First-principles data

* (10-11) Ta6Zn7 surface (R-3m, #166), 12.8-Å-thick slab: MACE-MPA-0 (machine-learned potential) surface energy 2.07 J/m²
* Pt3S2Te3Se, free-standing 2D crystal: DFT-r2SCAN energy of mixing from Pt3S2Se4 and Pt3S2Te4 as such sheets 8.524 meV/atom
* Na (Im-3m, #229), substitutional Cd (CdNa), 1 of 32 replaced: DFT-HSE06 substitution energy 0.01 eV
* Y5Si3 (P63/mcm, #193), substitutional Ta impurity at the Y site (TaY) (15-fold site), 1 of 20 replaced: DFT-r2SCAN density of states within about 0.4 eV of the Fermi level 0.579 states/eV per atom
* MgCdSSe (Pm): DFT-PBEsol energy of formation -0.96 eV per atom
* SrBiBS4 (C2/m, #12): r2SCAN+D3(BJ)-ATM+SOC calculated band gap 1.80 eV
* Sn4SeTe3 (Cmmm), As substituting for Se, 1 in 4: DFT (LDA) (remark: doubtful: it includes the strain energy of another functional's geometry) substitution energy 0.90 eV
* CaYIn6 (P4/mmm, #123), substitutional La impurity at the Y site (LaY), 1 of 4 replaced: DFT-HSE06 density of states within about 0.4 eV of the Fermi level 0.410 states/eV per atom
* (010) HfPdSi surface (P21/m, #11), 3.9-Å-thick slab: HSE12s calculated smallest direct gap 0.428 eV
* SrCu7O12 (Im-3), neutral Cu vacancy (4-fold site), 40-atom cell: HSEsol density of states within about 0.4 eV of the Fermi level 0.254 states/eV per atom
* MgIn3Sn2, thin film exposing the (010) face, approximately 14 Å thick, indexed in the ordered unit cell, with Ge on the outermost Sn sites: DFT-PBEsol work function 4.14 eV
* A15 Nb3Ge, substitutional Zn impurity at the Nb site (ZnNb), 1 of 24 replaced: DFT-HSE06 substitution energy 0.24 eV